DFT results

According to HSE06 on r2SCAN+rVV10 geometries, a freestanding (010)-oriented monoclinic ZrO₂ (P21/c) thin film with a thickness of 6 cation layers (bare) (remark: not checked against measurements; the k-mesh can miss a band edge) has a bulk-referenced electron affinity (average of the two surfaces) of 3.61 eV.

At the r2SCAN+rVV10 level, a freestanding Hf₀.₅Zr₀.₅O₂ membrane with (101) faces and 8 cation layers, derived from the polar oIII polymorph (Pca2_1) (polar axis c, Hf and Zr in alternate planes, with 1 × (F⁻ added on the positive face and H⁺ added on the negative face) per 37 Å² cell) (remark: not checked against measurements; sensitive to the arrangement of H; the k-mesh can miss a band edge) shows an electron affinity χ of the positively poled surface, referenced to the bulk conduction band minimum of 2.49 eV and an electron affinity (EA) based on the bulk conduction band edge, on the face with negative polarisation charge of 1.65 eV.